Calculated properties

With r2SCAN+rVV10, we obtain for a shorted capacitor of polar (Pca21) Hf0.5Zr0.5O2 (001) between O-ended RuO2(100) electrodes (8 cation planes thick, ordered alloy, rutile RuO2 strained to fit the film, abrupt single-domain model, polarization counted from cubic fluorite, with 1/2 O removed and 1/2 F added for each outermost cation at its top interface, polarized away from the top interface, at the interface that the polarization points away from) (remark: not checked against measurements; the film reconstructed here) an areal density of contacts from the film's Zr to the electrode's O of 5.0 per nm², a shortest length of contacts from the film's Zr to the electrode's O of 2.12 Å, a mean length of contacts from the film's Zr to the electrode's O of 2.32 Å, an areal density of contacts from the film's Hf to the electrode's O of 6.3 per nm², a shortest length of contacts from the film's Hf to the electrode's O of 2.13 Å and a mean length of contacts from the film's Hf to the electrode's O of 2.27 Å.
With r2SCAN on r2SCAN+rVV10 geometries, we obtain for a surface N atom (bonded to 2 H and Si, and to C of the adsorbate; donating an H bond to N; 0.6 Å below the adsorbate-free surface's top heavy atom) beside intact adsorbed acetone on amorphous Si2N2O terminated with 1.7 NH2, 3.4 OH and 3.4 NH per nm² (coverage 0.85 per nm²) (remark: one small patch, and a learned potential made the glass; the surface is metastable, as it has a lower form) a Bader charge of N (ground state) of -1.33 e and a Bader charge of N (with the core hole, counting its charge) of -1.36 e.
Calculations on a loss peak (mostly the antisymmetric N-H stretch of weakly hydrogen-bonded NH2 bonded to Si) in the infrared difference spectrum (after less before, reacting groups only, field normal to the surface, 20 cm-1 line width) of the step N-H* + HfCl4 → N-HfCl3* + HCl on β-Si3N4(0001) functionalized with NH2 at 6.0/nm² and NH at 6.0/nm² (1.5 nm² cell) with r2SCAN+rVV10 (remark: such values missed their lab check in r2SCAN+rVV10; the product may have lower forms) yield a harmonic wavenumber of 3601 cm-1.
Calculations on Ru–Al vacancy pair in Ru2Al3 [#139] with r²SCAN (remark: not checked against measurements; a lower path may exist; uses lower magnetic states in which it wasn't relaxed; the path runs obliquely to this direction) yield a migration volume (along c) of 4.3 Å³ and a Vineyard attempt frequency (along c) of 0.54 THz.
Calculations on diffusion of O-site F via O vacancies in rhombohedral LaAlO3 [#167] (path: the lowest for long-range travel, charge +1) with r²SCAN (remark: rough, as the host's stress is far from linear; a rival form or path lies close; the pair may not be bound; an unconfirmed saddle; not checked against measurements) yield a migration volume (positive if pressure raises the barrier) of 6.8 Å³, a slope of the migration barrier with tensile biaxial strain in the (001) plane of -37 meV/%, a slope of the migration barrier with tensile strain under uniaxial stress along [100] (minimum over orientations) of -50 meV/% and a slope of the migration barrier with tensile strain under uniaxial stress along [100] (maximum over orientations) of 24 meV/%.
With DD-RSH-CAM, we obtain for an Au interstitial in GeAsSe [#52] (remark: a lower state may be missing; a further charge may be stable; this method missed its lab check) a highest stable charge of 1 e.
With r2SCAN molecular dynamics, we obtain for one impact of a neutral 75 eV Ar atom on pristine W(110) (incident along the normal, aimed at a point 0.1 Å from the highest W atom, on a line that passes 0.10 Å from W at the top and 1.48 Å from W 2.1 Å below the top, slab at 0 K, at the moment of the greatest force on the projectile) (remark: one trajectory, not a mean) a force on the projectile of 240.5 eV/Å, a distance from the projectile to the nearest W atom of 1.23 Å, a depth of the projectile (below the host's highest atom, negative above it) of -1.17 Å and a kinetic energy of the projectile of 3.38 eV.
With HISS, we obtain for a Be-vacancy complex (V_C–Be_C) in diamond (C) (net spin 0 μB at charge 0 and 1 μB at charge -1) (remark: such values missed their lab check) an emission width at 0 K (hole capture at charge -1) of 0.24 eV.
Calculations on Be on Ga's site next to Fe on Ga's site in beta-Ga2O3 [C2/m] (charge -1, spin 5/2, on the Ga site with 4 O at a mean 1.84 Å and the Ga site with 6 O at a mean 2.00 Å, about C1 symmetry, nucleus: O with 2 Ga at 1.84 to 1.94 Å and 1 Fe at 1.94 Å, 1.94 Å from the atom with the most spin) with r2SCAN on HSE06 geometries yield a quadrupole coupling eQVzz/h of ¹⁷O of 3.89 MHz and a net spin on the atom (in its Voronoi cell) of 0.161 electrons.
With r2SCAN ΔSCF on r2SCAN+rVV10 geometries, we obtain for a C atom (bonded to 3 H and N; one of 8 alike) of intact adsorbed Ti(NMe2)4 on half-monolayer (2×1) phase of O in triply coordinated sites on Mo(110) (coverage 0.89 per nm²) (remark: its lab check passed, but had no case like this; at best metastable, as a reacted form is lower) a core-level C 1s binding energy (from the Fermi level, calibrated to one measured line) of 285.08 eV.
Calculations on an O vacancy (charge -2; 3.0 Å into the orthorhombic Hf0.5Zr0.5O2 from the interface; nearest its centre are Zr at 1.7 Å, Hf at 2.1 Å and Zr at 2.3 Å) in a stack of o-Hf0.5Zr0.5O2(100) on a-SiO2 with PBEsol on HSE06 geometries (remark: atoms' shifts narrowly missed their lab check; one small model of the interface; the alloy is an ordered stand-in) yield an initial-state O 1s binding-energy shift caused by the defect (one atom 2.6 Å from the defect's centre, the higher in value of 2 sorts there) of 0.31 eV, an initial-state O 1s binding-energy shift caused by the defect (one atom 2.7 Å from the defect's centre, the 3rd highest in value of 3 sorts there) of -0.26 eV, an initial-state O 1s binding-energy shift caused by the defect (one atom 2.7 Å from the defect's centre, the 2nd highest in value of 3 sorts there) of -0.15 eV, an initial-state O 1s binding-energy shift caused by the defect (one atom 2.7 Å from the defect's centre, the highest in value of 3 sorts there) of -0.08 eV, an initial-state O 1s binding-energy shift caused by the defect (one atom 2.8 Å from the defect's centre) of -0.25 eV and an initial-state O 1s binding-energy shift caused by the defect (one atom 3.0 Å from the defect's centre) of -0.38 eV.
Calculations on the MoN(0001)/w-ZnO(0001)/MoN(0001) junction in short circuit with Mo termination of both electrodes (8 cation planes thick, NiAs-type MoN strained to fit the film, single domain) with LDA on r2SCAN+rVV10 geometries (remark: the same calculation in HSE06 missed its lab check; an interface reacted; a band edge is near the Fermi level in r2SCAN+rVV10, so carriers may spill into the film) yield an electron barrier (interface that the polarization points away from) of -0.89 eV, an electron barrier (interface that the polarization points toward) of -1.14 eV, a hole barrier (interface that the polarization points away from) of 1.64 eV and a hole barrier (interface that the polarization points toward) of 1.89 eV.
Calculations on the reaction Al(EtCp)I2* → Al(EtCp)I* + I* on Al-terminated Ni2Al3(10-11) with RPBE//rev-vdW-DF2 (remark: an adsorbate's ring lies on the surface, and has nearly left its metal) yield an activation barrier from the adsorbed reactant of 0.03 eV.
With r²SCAN, we obtain for an O atom (bonded to 2 Ga and 1 Zn; 2.55 Å from the defect) at interstitial H (charge +1; as a hydroxyl; nearest metals Ga at 2.3 Å, Ga at 2.3 Å, Zn at 2.4 Å, Ga at 2.7 Å and Zn at 3.0 Å) in a-Ga-Zn-O (cation ratio Ga:Zn = 1:1) (remark: not checked against measurements; a learned potential made the glass; includes a lasting rearrangement of the glass; without the cell's charged background, about 0.2 eV higher per unit of positive charge; with the core hole its sign may differ) an initial-state O 1s binding-energy shift (relative to its element's mean in the defect-free film) of -0.07 eV and an initial-state O 1s binding-energy shift (relative to the same atom without the defect) of 0.37 eV.
With harmonic transition-state theory on RPBE//rev-vdW-DF2, we obtain for the reaction Ti(N(CH3)2)3(Cp)* → Ti(N(CH3)2)2(Cp)* + N(CH3)2* on Si-terminated C54-TiSi2(111) precovered with 7.7 CH3 per nm² (1.82 nm² cell) (remark: the barrier may be too high, as the path starts above the reactants' lowest state; the surface itself rearranges; the layer rearranges into a higher form than its reference, and a lower one may exist; may be too fast, as any rise to the separated fragments isn't counted) a log10 of the reaction probability per collision from the gas (300 °C, if the layer doesn't block it) of -42.7.
With r²SCAN, we obtain for a-InGaZnO4 (cooled at 3 K/ps) with interstitial O (charge -1, with O bonded to Ga at 1.82 Å, Ga at 1.86 Å, In at 2.19 Å) (remark: a learned potential made the glass) a Bader charge of that O of -1.28 e.
Calculations on one H2O molecule in GeSe2 glass with transition-state theory on rev-vdW-DF2 on r2SCAN+rVV10 geometries (remark: not checked against measurements; a learned potential made the glass; may hold only below about 10^3 Pa; uncertain by an order of magnitude or more; a real film may be far more permeable; in some cells a lower path may be missing, or the top is approximate, as no saddle converged, or one of the path's saddles is unconfirmed, so the barrier may be too low) yield a log10 of the permeability in mol/(m s Pa) (dilute gas, 25 °C, median over 5 cells) of -16.5.
Calculations on the gas-phase protolysis MoH(O)2Cl + H2 → MoH2(O)2 + HCl with PW6B95-D3(BJ)//ωB97X-D3(BJ) (remark: the same calculation in ωB97M-V missed its lab check on transition metals' reaction enthalpies) yield a reaction enthalpy at 298 K of 142.8 kJ/mol.
With r2SCAN+rVV10, we obtain for the reaction O-H* + InMe3 → O-InMe2* + CH4 (first ligand exchange) on hydroxylated monoclinic HfO2(-111), with 2.3 terminal OH, 2.3 bridging OH and 2.3 H2O per nm² (1.31 nm² cell) a length of the new In-O bond in the product of 2.14 Å.
Calculations on a Li–B defect pair (Li_Mg–B_Mg) in periclase (MgO) (charge 0) with r²SCAN yield a Bader charge of Mg (one atom 3.2 Å from the defect's centre) of 1.67 e, a Bader charge of O (one atom 3.2 Å from the defect's centre) of -1.64 e, a Bader charge of Mg (one atom 3.4 Å from the defect's centre) of 1.67 e, a Bader charge of Mg (mean over 2 atoms 3.7 Å from the defect's centre) of 1.67 e, a Bader charge of O (mean over 2 atoms 3.9 Å from the defect's centre) of -1.64 e and a Bader charge of Mg (one atom 3.9 Å from the defect's centre) of 1.67 e.
Calculations on As on Ga's site next to Ga on As's site in zinc-blende GaAs [F-43m] (charge +1, spin 1/2, about Cs symmetry) with PBEsol on HSE06 geometries (remark: probably depends on the cell's size; sensitive to the k-mesh) yield a net spin on all the As atoms of 0.53 electrons and a net spin on all the Ga atoms of 0.47 electrons.
With GGA-PBEsol, we obtain for the band of the C-H stretch of CH3 bonded to N (the 2nd highest in wavenumber of 6 such; 2 modes per cell) at the reacting site after the step Hf(NMe2)4 → Hf(NMe2)3* + NMe2* on uncovered AlN(10-10) (0.9 nm² cell) (remark: the product may have lower forms) a mean length of the stretching bonds of 1.100 Å.
With r2SCAN+rVV10, we obtain for a single Mn adatom at an A step (with a square microfacet) of Al(111) (remark: the adatom is metastable, as it's lower once it enters or rearranges the surface) a distance to the nearest Al atom (at the step's foot) of 2.63 Å and a magnitude of its Hirshfeld spin moment (at the step's foot) of 4.29 μB.
Calculations on Tc on the Zr site in baddeleyite (ZrO2) (net spin 2 μB at charge -3 and 1 μB at charge -4, in a metastable form at charge -4) with HISS (remark: one charge is never the lowest (negative U); the spin is unsure; a lower electronic state was found; one charge would lose its carrier to a band; the host also self-traps holes; such values missed their lab check) yield an emission width at 0 K (hole capture at charge -4) of 0.50 eV.
With optB88-vdW//rev-vdW-DF2, we obtain for the reaction Ru(cymene)(tmm)* → Ru(tmm)* + cymene* on Ru(0001) precovered with 3.8 NH per nm² (1.59 nm² cell, cymene: p-cymene, tmm: trimethylenemethane) (remark: the same calculation in rev-vdW-DF2 missed its lab check on clean surfaces' barriers; the path may rise further; only an estimate, as no saddle converged) an activation barrier from the adsorbed reactant of 1.18 eV.
With r²SCAN, we obtain for a vacancy–Y defect pair (V_Al–Y_Al) in corundum (Al2O3) (charge -3) (remark: such values missed their lab check, which had only other elements) an initial-state Al 2p binding-energy shift from the perfect crystal (one atom 0.9 Å from the defect's centre) of -1.11 eV, an initial-state Al 2p binding-energy shift from the perfect crystal (one atom 3.9 Å from the defect's centre) of -1.63 eV and an initial-state Al 2p binding-energy shift from the perfect crystal (one atom 5.0 Å from the defect's centre) of -1.61 eV.
Calculations on an O monovacancy near the interface of HfO2-capped, Ga-terminated GaAs(001) (3.5 Å into the amorphous HfO2 from interface 2, the lower cation-terminated (001) face of GaAs against HfO2, at a site bonded to 2 Hf) with TASK (remark: one site in one model; one charge is only metastable; the same calculation in HSE06 missed its lab check) yield a transition level above valence band of GaAs (+1/0) of 2.17 eV.
Calculations on Ti on the La site in hexagonal La2O3 (net spin 0 μB at charge -1 and 1 μB at charge -2) with r²SCAN (remark: the spin is unsure; a lower electronic state was found; from an extrapolated curve; such values missed their lab check) yield a relaxation energy (charge -2, from the geometry of charge -1) of 0.77 eV and a Huang Rhys factor (charge -2, from the geometry of charge -1) of 25.
With r2SCAN+rVV10, we obtain for the etch step (*O)SiF3 + HCl(g) → *OH + SiClF3(g) (HCl breaking the last Si-O back bond; once the site has reacted with 2 HF) on amorphous SiO2 terminated with free OH groups at 1.4 per nm² (at the Si that starts bonded to F at 1.56, F at 1.57, F at 1.58 and O at 1.59 Å, whose 1.59 Å bond breaks, 1.45 nm² cell) (remark: one patch of a glass that a learned potential made; one site of one small amorphous model; the surface is metastable, as it has a lower form) a Si-Cl distance at the transition state (a bond that the reaction forms) of 2.56 Å, a O-H distance at the transition state (a bond that the reaction forms) of 1.07 Å, a Cl-H distance at the transition state (a bond that the reaction breaks) of 1.74 Å, a Si-O distance at the transition state (a bond that the reaction breaks) of 1.73 Å and a lower bound on the transition state's imaginary frequency of 219 cm-1.
Calculations on an In atom (bonded to 6 O at 2.15 to 2.22 Å) in a-In-Zn-O (cation ratio In:Zn = 2:1) (defect-free, quenched sample 4) with r²SCAN (remark: such values missed their lab check, which had only other elements; a learned potential made the glass) yield a quadrupole coupling C_Q of ¹¹⁵In of -113 MHz and a field-gradient asymmetry η of 0.24.
With r²SCAN, we obtain for Ga on the Mo site in MoSi2 [#139] (rich limits set by the pure elements or spontaneous vacancies, ignoring other compounds) (remark: not checked against measurements; may not be converged with the cell's size) a solution energy (Mo-rich, Ga from bulk Ga) of 4.84 eV and a solution energy (Si-rich, Ga from bulk Ga) of 3.43 eV.
With TASK on r2SCAN geometries, we obtain for the R3m phase of InGaZnO4 with bromine impurities occupying 1.56% of the oxygen lattice sites (7.7×10²⁰ per cm³) (crystal with Ga and Zn in separate layers, periodic array of neutral dopants, site beside 1 Ga and 3 Zn, at the undoped r2SCAN lattice, no spin-orbit coupling) (remark: the same calculation in HSE06 missed its lab check) a calculated change in the band gap (undoped host with as many electrons in jellium) of -0.023 eV, a rise of the absorption edge (undoped host with as many electrons in jellium) of 0.906 eV, an optical effective mass (undoped host with as many electrons in jellium) of 0.399 m_e and a unscreened plasma energy (undoped host with as many electrons in jellium) of 1.63 eV.